DFT results

- LiNbO3-type ZnSnO3 (R3c): HSE06 calculated energy gap 3.15 eV [measured: band gap 3.4 eV]
- SeSi (Pnma): rev-vdW-DF2 mean atomic volume 21.5 A^3/atom
- BaMn2Fe4O11 (Cc): the RPA on the spins' coupling (on r2SCAN+U's orbitals) RPA energy difference ΔE = E(AFM) − E(FM) -156 meV per magnetic atom
- Ag2MnSe4Si (Pmn2_1): HSE06 mean atomic volume 25.2 A^3/atom
- Ca2PtSi2 (Immm), (013) surface: r2SCAN surface energy σ 1.04 J m-2
- Pb3GeO5 (P21), (101) surface: r2SCAN ionization energy 5.52 eV
- B4Mn2W (Immm): r2SCAN largest site-resolved magnetic moment 2.17 μB, magnetisation μ_0M 0.82 T, magnitude of the spin polarization at the Fermi level 29 %, energy by which FM order is favored over the best competing order 19 meV per magnetic atom
- Janus SSeSn (P3m1): r2SCAN+rVV10 formation enthalpy -0.47 eV atom⁻¹